{"formula": "magnesium chromium tin oxide Mg30CrSnO32", "sg": "P4/mmm", "xc": "HSE06 hybrid DFT", "calculated band gap [eV]": 2.72}
{"formula": "Sc-Ag-In-Sn compound ScAgInSn", "sg": "Pmmm", "xc": "r2SCAN meta-GGA", "reflectance (450 nm) [%]": 55, "reflectance (550 nm) [%]": 64, "reflectance (633 nm) [%]": 65, "reflectance (650 nm) [%]": 65}
{"formula": "potassium copper palladium bromide K2Cu2PdBr6", "sg": "C2/m", "xc": "r2SCAN+rVV10 shifted to the HSE06 gap", "refractive index at 589 nm (at 9° from a)": 2.00, "refractive index at 589 nm (nearly perpendicular to the ab plane)": 3.00, "refractive index at 589 nm (along b)": 4.32}
{"formula": "MgAg6Ga2", "sg": "C2/m", "xc": "r2SCAN meta-GGA", "resistivity times mean free path along worst axis [×10⁻¹⁶ Ω m²]": 11.7}